Formula; Method; Remark; log10 of the upper limit to the high-pressure-limit rate constant (s⁻¹) at 200 °C; log10 of the upper limit to the high-pressure-limit rate constant (s⁻¹) at 300 °C; log10 of the upper limit to the high-pressure-limit rate constant (s⁻¹) at 400 °C
gas-phase reaction Cd(OEt)2 → Cd(OEt) + OEt; a collision-limit estimate on CCSD(T)//PBE0-D3(BJ); not checked against measurements; -11.9; -6.2; -2.3